Computed values

We ran HSE06 on Pb4CdTe5 in #12 (under 4.5 GPa pressure) and found that its maximum distance from Cd to its first-shell neighbors is 3.030 Å and its ΔV/V is -8.139 %.

When CdBH5 in #15 ((001) plane strained biaxially by -0.5%) is calculated with HSE06, the maximum distance from Cd to its first-shell neighbors is 1.836 Å.

We ran r2SCAN on La2Cd2Ge in #63 (under uniaxial strain of +1.5% in the [100] direction) and found that its maximum distance from Cd to its first-shell neighbors is 2.770 Å.

We ran r2SCAN on La4Co2ZnCd2 in Pm (-3% biaxial strain in the (001) plane) and found that its maximum distance from Cd to its first-shell neighbors is 3.431 Å and its out-of-plane strain normal to (001) is 3.711 %.

We ran r2SCAN on MgCd3Se3Te in #25 ((001) plane strained biaxially by +1%) and found that its maximum distance from Cd to its first-shell neighbors is 2.991 Å and its out-of-plane strain normal to (001) is -0.760 %.

We ran r2SCAN on CdHg3MgSe5 in #44 (under 4.5 GPa pressure) and found that its maximum distance from Cd to its first-shell neighbors is 2.594 Å and its ΔV/V is -7.259 %.

We ran HSE06 on cadmium diphosphide in #33 ((100) plane strained biaxially by +1%) and found that its maximum distance from Cd to its first-shell neighbors is 2.635 Å and its out-of-plane strain normal to (100) is -0.813 %.

We ran HSE06 on CdAl4SbAs3Se in #6 ((100) plane strained biaxially by +1.5%) and found that its maximum distance from Cd to its first-shell neighbors is 2.776 Å and its out-of-plane strain normal to (100) is -0.885 %.

When CdMnS2 in #8 ((100) plane strained biaxially by +1%) is calculated with PBEsol, the maximum distance from Cd to its first-shell neighbors is 2.535 Å and the out-of-plane strain normal to (100) is -0.993 %.

When SrCd6ZnAg3 in #38 (under 2 GPa pressure) is calculated with r2SCAN, the maximum distance from Cd to its first-shell neighbors is 3.469 Å and the ΔV/V is -3.037 %.

When Cd4Hg2SeTe5 in #8 (under 3 GPa pressure) is calculated with HSE06, the maximum distance from Cd to its first-shell neighbors is 2.808 Å and the ΔV/V is -6.100 %.